SbAl2NP2 in I-4m2 by PBE (remark: doubtful) => density of states within about 0.2 eV of the Fermi energy 0.233 states/eV per atom
antiperovskite Co3ZnC by WC => atomic volume 10.1 Å^3/atom
Fe3CoB4 in No. 7 by PBE (remark: doubtful: it includes the strain energy of another functional's geometry) => formation energy per atom -0.34 eV/atom
Cd3BiPAs2 in No. 187, lattice parameters set to Mg3BiPAs2 values by r²SCAN => mean nearest-neighbor separation 2.609 Å, Cd-site bond distance averaged over the first neighbor shell 2.671 Å